- LaAgPb (P63mc), (10-12) surface: r²SCAN (remark: on the Ag side of (10−12), nearest to Ag and La) energy of CH4's fragments side by side in r2SCAN 0.03 eV
- tetragonal PrCoSb2 (#129): r²SCAN density 7.64 g/cm³, energy above competing phases 87 meV/atom, states at Fermi level 0.38 per eV per atom
- H3C–Si(O)(O)–S–Si(O)–OH dimers at +0.5% strain: PBE strain and crowding energy 1.82 eV per dimer, ionisation energy 4.84 eV
- tetragonal KZr2TeS3 (#139), (001)-oriented surface: r²SCAN+rVV10 surface energy 0.2 J/m2
- omega-Hf, (20-21)-oriented surface: r²SCAN surface energy 2.0 J/m2
- tetragonal CaHI (#129): r²SCAN+rVV10 density 3.97 g/cm³, energy above competing phases -33 meV/atom, cohesive energy 3.31 eV/atom; vs measured: density = 3.65 g/cm³ (PbClF type, 298 K)
- tetragonal Bi2ThO4Se (#123): r²SCAN+D4 formation energy -2.2 eV/atom
- cubic K3VO4 (#198): DD-r²SCANH calculated band gap 8.0 eV
- orthorhombic LiMgTa4O12 (#47), (100)-oriented surface, another cut of the same face: r²SCAN (remark: may be polar) surface energy 1.1 J/m2
- hexagonal LiIr (#194): r²SCAN+rVV10 formation energy -0.2 eV/atom
- hexagonal perovskite Ba3MgSb2O9: r²SCAN density 6.36 g/cm³, energy above competing phases -65 meV/atom, cohesive energy 5.10 eV/atom
- tetragonal Eu2PaO4Cl (#123): r²SCAN (remark: the magnetic order is undecided) largest atomic moment 6.56 μB, magnetisation 1.20 T, size of the spin polarisation at Fermi level 100 %, lead of parallel spins over the best other order 4 meV per magnetic atom